Simulation summary

The (110) face of cubic radium oxide (RaO) in Fm-3m, no. 225 (4.0 Å film) was studied in N12-SX, where its calculated lowest direct bandgap equals 2.514 eV.